O-covered Cu(100) at a coverage of 23.7 O atoms/nm², starting from the clean surface, removal of one surface atom as CuO(g), lateral cell area of 1.01 nm² by RPBE//r²SCAN+rVV10 (remark: not checked against measurements; a rebuilt layer, which a real surface needn't reach; an upper bound; its electronic state is in doubt; r2SCAN+rVV10's magnetism here may be an artefact) => energy required for removal at the least strongly held site found, any ligands being taken from the surface 4.52 eV
pair of neutral B and Zr atoms in vacuum, lowest-lying state found, classical elastic scattering, repulsive part of the interaction, B initially at rest, vs. Zr lab kinetic energy by scalar-relativistic r²SCAN (remark: not checked against measurements) => nuclear stopping cross section per target atom at a projectile energy of 944 eV 427 eV Å², nuclear stopping cross section per target atom at a projectile energy of 2832 eV 721 eV Å², nuclear stopping cross section per target atom at a projectile energy of 9439 eV 1080 eV Å², nuclear stopping cross section per target atom at a projectile energy of 28317 eV 1350 eV Å²
bare alpha-Al₂O₃ (0001), surface Al atom (bonded to 3 O, and to C of the adsorbate; 0.4 Å above the adsorbate-free surface's top heavy atom) beside intact adsorbed hexafluorobutadiene, θ = 0.73 nm⁻² by HSE06 ΔSCF on r²SCAN+rVV10 geometries (remark: its lab check passed, but had no case like this; its calibration, in a metal, may not carry over) => Al 2p3/2 core-level binding energy (CLBE, from the surface's pre-adsorption vacuum level, aligned to one measured peak) 77.57 eV
Mo(110) (clean surface), bis(tert-butylimido)bis(dimethylamido)molybdenum adsorbed on a full inhibitor layer of aniline (bound by aniline → C6H6N* + ½ H2; 2.6 per nm²), less one molecule per cell,, lateral cell area: 1.54 nm² by optB88-vdW//r²SCAN+rVV10 (remark: not checked against measurements) => molecular adsorption energy (negative if bound) -1.21 eV
hexagonal Pd₂Si (space group P6̄2m, #189), free-standing (112̄0) slab, 0.65 nm thick,, 10 atomic planes, asymmetric terminations, upper surface ending in Pd and cut 0.44 Å above the next Pd plane by r²SCAN => optimized spacing between layers 1 and 2, counted from the top surface 0.659 Å, optimized spacing between layers 2 and 3, counted from the top surface 0.365 Å, optimized spacing between layers 3 and 4, counted from the top surface 0.543 Å
Si(100)-(2×1) with every dimer capped by one NH₂ and one H, the NH₂ groups aligned on one side of the row, O atom (in ClMoO2; bonded to Mo; one of 2 alike) of the adsorbed product of the step N-H* + MoO2Cl2 → N-MoO2Cl* + HCl, θ = 0.85 nm⁻² by HSE06 ΔSCF on r²SCAN+rVV10 geometries (remark: not checked against measurements; the product may have lower forms; less sure, as electrons probably drifted into a level that the hole pulls down) => O 1s CLS vs. Mo-bonded O in gas-phase MoO₂Cl₂ -3.34 eV
H₂O on unpassivated amorphous InGaZnO₄, coverage 0.86 per nm², reacted: split into OH (on Ga and In) and H (on O), 1 O-H bond opened by RPBE-D3//r²SCAN+rVV10 (remark: not checked against measurements; one small patch, and a learned potential made the glass; other products may be lower) => ΔE_ads, reactive, from the gas phase (exothermic < 0) -0.78 eV
W(110) (clean surface), reaction AlMe2(OiPr) → AlMe(OiPr)* + Me* (AlMe2(OiPr) = isopropoxodimethylaluminium) at a full inhibitor layer of acetylacetone (enol) (bound by Hacac → C5H7O2* + ½ H2; 2.7 per nm²), lateral cell area: 1.48 nm² by rev-vdW-DF2//r²SCAN+rVV10 (remark: not checked against measurements) => E(adsorbed products) − E(separated reactants) 0.23 eV
β-Si3N4 (space group P63/m), Sb on N's site, on the N site with 3 Si neighbours at a mean 1.74 Å, net spin 1 μB at charge -1 and 0 μB at charge -2, in a metastable form at charge -2 by HISS (remark: it has rearranged away from the named sites; one charge is never the lowest (negative U); such barriers missed their lab check, and real ones can be far lower) => classical electron trapping barrier from configuration-coordinate potential energy curves, defect charge -1 before capture 0.00 eV, non-radiative electron-capture barrier by Marcus theory, starting from charge state -1 0.01 eV, nonradiative hole capture barrier in the Marcus approximation, charge state -2 before capture 1.97 eV
α-cristobalite SiO₂(101) surface with 4.9 single silanols/nm², etch step (*O)2GeF2 + HCl(g) → (*O)GeClF2 + *OH (HCl breaking the Ge-O back bond; once the site has reacted with 1 HF; Ge in place of the reacting Si atom), periodic slab with a lateral area of 1.63 nm² by rev-vdW-DF2//r²SCAN+rVV10 (remark: r2SCAN+rVV10 missed its lab check on barriers) => Ea (from the adsorbed state) 0.93 eV, saddle-point energy relative to the separated-reactant asymptote 0.54 eV, backward activation energy Ea,b 1.03 eV
corundum-type Ga₂O₃, carbon substitutional on oxygen by HSE => nearest-neighbour C–Ga distance, charge state -2 1.89 Å, off-center displacement of C (charge state -2) 0.05 Å
ZrO₂ (polar orthorhombic Pca2₁) doped with Mg on 3.12% of the cation sublattice and charge-balanced by vacancies on 1.56% of O sites, biaxially strained (0%) (001) film, single Zr₃₁MgO₆₃ SQS, coherent polarization reversal by exchange of the polar and nonpolar spacer layers by HSE06 on r²SCAN+rVV10 geometries (remark: not checked against measurements) => polarisation switching barrier 37.7 meV per formula unit
the gas-phase dissociative ionization e⁻ + BBr2(SH) → BBr2⁺ + SH + 2 e⁻ by r²SCAN-D4//ωB97X-D3(BJ) (remark: not checked against measurements) => Eth (thermochemical, 0 K) 11.51 eV
clean Cu₂O(111) surface, ordered monolayer of the thiol C12H10S (R-SH → RS* + H*, R = biphenyl-4-yl, H* on a surface anion) by BEEF-vdW on rev-vdW-DF2 geometries (remark: not checked against measurements; a non-stoichiometric surface may be more stable; a small difference, which magnifies errors; at one density or more, the molecules pull a cation off the surface, and may etch it; at one density or more, includes a rearrangement of the surface) => energy change per molecule added on taking the packing density from 3.23 to 4.84 per nm² (negative if energy is released) -0.7 eV
cubic CsHgBr₃ (space group Pm3̄m, #221), at the r2SCAN equilibrium geometry by HSE (remark: without dispersion, so weakly bound layers or chains may lie too far apart; its Fermi surface is small, so slight doping could change this greatly) => ⟨vF⟩ 5.08 ×10⁵ m/s
CoSi₂, type A step (close-packed edge, {100}-type riser) between (111) terraces, fluorite structure, unreconstructed, full Si-Co-Si trilayer termination, stoichiometric single-layer step on vicinal (113), terrace width 5.4 Å, second most stable edge in PBEsol at midpoint chemical potentials, lowest-coordinated edge atom 5-fold Si by LDA on rescaled PBEsol geometries (remark: the same calculation in r2SCAN+rVV10 missed its lab check) => E_step per period along the step 1289 meV, step formation energy β per unit length 344.7 meV/Å
clean AlN(101̄0), Cl atom (bonded to Al of the surface) of reacted BCl3 (split into BCl2 (on Al and N) and Cl (on Al)), θ = 1.08 nm⁻² by r²SCAN ΔSCF on r²SCAN+rVV10 geometries (remark: its lab check passed, but had no case like this; other products may be lower) => Cl 2p3/2 core-level binding energy (CLBE, from the surface's pre-adsorption vacuum level, aligned to one measured peak) 202.96 eV
H at an interstitial site in amorphous In-Zn oxide (In:Zn = 1:2 at. ratio), 156-atom supercell, sample 7, EF at the CBM, referenced to ½H₂ by HSE (remark: a learned potential made the glass; not checked against measurements; corrected for the glass's own relaxation) => E_f at the most stable site (q = +1) -1.25 eV
Si₂N₂O (amorphous), one Kr atom, at the bottleneck of one cell, ring of 6 Si, 3 N and 3 O atoms, centered 1.46 Å from the nearest atom of the unperturbed glass, shortest Kr–Si distance 2.24 Å by r²SCAN on r²SCAN+rVV10 geometries (remark: not checked against measurements; a learned potential made the glass; bonds of the glass change) => overall permeation barrier along the optimal minimum-energy path (MEP) through the glass, referenced to the isolated gas species 7.91 eV
Ru(0001) (clean surface), Hf(NO3)4 adsorbed on a full inhibitor layer of acetic acid (bound by AcOH → C2H3O2* + ½ H2; 7.6 per nm²), less one molecule per cell,, 1.57 nm² periodic slab, gas held at 10 Pa by transition-state theory on r²SCAN+rVV10 (remark: not checked against measurements; the adsorbed precursor has a lower state, perhaps behind a barrier; the adsorbed precursor is ionized, so this holds only at about one per cell; with estimated vibrations) => lg θeq for molecular adsorption at 250 °C, with no reactions considered -6.9
amorphous indium gallium zinc oxide with an atomic ratio of In:Ga:Zn = 1:3:2, O atom (bonded to 1 In and 3 Zn at 2.01 to 2.12 Å), defect-free quenched configuration #4 by r²SCAN with semicore states (remark: such values missed their lab check; a learned potential made the glass) => ¹⁷O C_Q -3.14 MHz
Ru_S point defect in suspended monolayer 2H-MoS₂ by HSE (remark: such values missed their lab check) => E(+/0) - E_VBM 0.46 eV, E_CBM - E(+/0) 1.76 eV, vacuum-referenced (+1/0) charge transition level -5.91 eV
H at an interstitial site in amorphous In-Ga oxide (In:Ga = 1:2 at. ratio), +1 charge state, OH with O bonded to Ga×2 (2.08/2.13 Å) and In (2.20 Å), d(H···O) = 1.59 Å to the next O by r²SCAN (remark: a learned potential made the glass; this method's wavenumbers just missed their lab check) => harmonic O–H stretch wavenumber 2978 cm⁻¹, R_O-H 1.000 Å, Bader net charge on hydrogen 0.62 e
decomposition of adsorbed Al(Me-amd)(C₂H₅)₂ to surface-bound Al(Me-amd)(C₂H₅) and C₂H₅ fragments over Al/Co-terminated CoAl(110), Me-amd: N,N'-dimethylacetamidinate by rev-vdW-DF2 (remark: this method missed its lab check) => reaction barrier measured from the adsorbed reactant 0.23 eV, transition-state energy relative to the gas-phase reactant -1.69 eV